Compound  Space group  Case  Functional  Remark  Result
lanthanum tin oxide La₂SnO  -  (001) thin film, about 9 Å thick (on the ordered crystal's own axes), with Y for the outermost La  GGA-PBEsol  -  vacuum work function 3.79 eV
NbSeBr₃  P2/c, #13  neutral Br vacancy defect (Vac_{Br}) (site 3 of 3), 40-atom cell  HSEsol  doubtful  calculated largest energy gap near the Fermi level 1.254 eV
SrPtZn intermetallic  Pnma, #62  (010) surface, 6.7 Å film  GGA-PBEsol  -  vacuum work function 3.29 eV
MgNi₆AsP₃  Amm2, #38  -  GGA-PBEsol  -  formation energy from the elements -0.55 eV per atom